DFT results

Compound; System; Theory; Remark; ¹⁷O NMR quadrupolar coupling parameter C_Q [MHz]
non-crystalline In-Ga oxide of metal composition In:Ga = 1:5; "O atom (bonded to 1 In and 2 Ga; 2.97 Å from the defect) at an O vacancy (charge +2; the missing O was bonded to 1 In and 2 Ga; nearest metals Ga at 2.2 Å, In at 2.3 Å, Ga at 2.7 Å, Ga at 2.9 Å and Ga at 3.3 Å)"; HSE06 on r²SCAN geometries; "such values missed their lab check; a learned potential made the glass"; 3.93
amorphous phase of In-Ga-Zn-O with 3:1:1 cation stoichiometry; O atom (bonded to 3 In and 1 Ga at 1.95 to 2.24 Å), non-defective cell, melt-quench realization 6; r²SCAN with semicore states; "such values missed their lab check; a learned potential made the glass"; -1.79